HgZnO2 (space group Cmmm), (110) surface, 18.3 Å film by PBE+D4 → ionisation energy 5.7 eV